{"compound": "near-interface N vacancy complexed with 2 H atoms at Al2SiO5/GaN(0001)", "system": "1.5 Å into the GaN from interface 1, the Ga face, (0001), of GaN against Al2SiO5", "method": "HSE06", "remark": "one site in one model; its depth differs with its charge", "net spin moment (charge state +1) [μB]": 0.00}